DFT results

Formula; Symmetry; Method; Result
Y₂Au₄Zn₃; Cmce, No. 64; r2SCAN; "interband ε2 (0.5 eV) 102; interband ε2 (0.75 eV) 73; interband ε2 (1 eV) 47; interband ε2 (1.25 eV) 32; interband ε2 (1.5 eV) 26; interband ε2 (2 eV) 17"
Ca₂Au₂AsP; P6̄m2, No. 187; r2SCAN; "interband ε2 (0.5 eV) 8.9; interband ε2 (0.75 eV) 11; interband ε2 (1 eV) 10; interband ε2 (1.25 eV) 6.6; interband ε2 (1.5 eV) 5.7; interband ε2 (2 eV) 18"
Fe2CoAl; Pmmm; r2SCAN; "interband ε2 (3 eV) 15; interband ε2 (5 eV) 6.3"
FeCo₄Zn; Cmmm, No. 65; r2SCAN; "interband ε2 (3 eV) 16; interband ε2 (5 eV) 4.6"
CaLaAuSn; F-43m; r2SCAN; "interband ε2 (3 eV) 7.5; interband ε2 (5 eV) 5.9"
Sc5TiRu6; Immm; r2SCAN; "interband ε2 (0.5 eV) 29; interband ε2 (0.75 eV) 15; interband ε2 (1 eV) 5.7; interband ε2 (1.25 eV) 3.1; interband ε2 (1.5 eV) 6.2; interband ε2 (2 eV) 13"
YZn₃Ga₂; C2/m, No. 12; r2SCAN; "interband ε2 (0.5 eV) 45; interband ε2 (0.75 eV) 40; interband ε2 (1 eV) 33; interband ε2 (1.25 eV) 34; interband ε2 (1.5 eV) 34; interband ε2 (2 eV) 29"
CuAu₆; P4/mmm, No. 123; r2SCAN; "interband ε2 (0.5 eV) 82; interband ε2 (0.75 eV) 56; interband ε2 (1 eV) 47; interband ε2 (1.25 eV) 25; interband ε2 (1.5 eV) 13; interband ε2 (2 eV) 9.1"